Simulation summary

compound; system; functional; remark; initial-state O 1s binding-energy shift (relative to its element's mean in the defect-free film) [eV]; initial-state O 1s binding-energy shift (relative to the same atom without the defect) [eV]
InGaZnO4 with an amorphous structure; "O atom (bonded to 1 In, 1 Ga and 1 Zn; 3.41 Å from the defect) at interstitial H (charge -1; as H on metal; nearest metals In at 1.9 Å, Ga at 2.0 Å, Zn at 2.6 Å, Ga at 3.1 Å and Zn at 3.4 Å)"; r2SCAN; "not checked against measurements; a learned potential made the glass; usually not the lowest form at this charge; without the cell's charged background, about 0.2 eV higher per unit of positive charge; with the core hole its sign may differ"; -0.38; -0.10
In-Zn-O in the amorphous phase (In:Zn at. ratio 1:2); "O atom (bonded to 1 In and 3 Zn; 3.61 Å from the defect) at an O vacancy (charge 0; the missing O was bonded to 2 In and 2 Zn; nearest metals In at 2.0 Å, Zn at 2.0 Å, Zn at 2.1 Å, In at 2.4 Å and Zn at 3.4 Å)"; r2SCAN; "not checked against measurements; a learned potential made the glass; it may ionize in a larger cell; with the core hole its sign may differ"; 0.56; 0.20
In-Ga-Zn oxide (amorphous, 2:1:1 metal atomic ratio); "O atom (bonded to 2 In and 1 Ga; 3.17 Å from the defect) at interstitial H (charge -1; as H on metal; nearest metals In at 1.8 Å, In at 1.9 Å, Ga at 2.8 Å, In at 3.4 Å and Ga at 3.5 Å)"; r2SCAN; "not checked against measurements; a learned potential made the glass; usually not the lowest form at this charge; without the cell's charged background, about 0.2 eV higher per unit of positive charge; with the core hole its sign may differ"; -0.48; -0.12
In-Ga-Zn oxide (amorphous, 1:3:2 metal atomic ratio); "O atom (bonded to 2 Ga and 2 Zn; 3.12 Å from the defect) at an O vacancy holding one H (charge +1; as H on metal; the missing O was bonded to 1 In and 3 Ga; nearest metals Ga at 1.6 Å, Ga at 2.3 Å, In at 2.4 Å, Ga at 2.5 Å and Ga at 3.1 Å)"; r2SCAN; "not checked against measurements; a learned potential made the glass; without the cell's charged background, about 0.2 eV higher per unit of positive charge; with the core hole its sign may differ"; 0.81; 0.04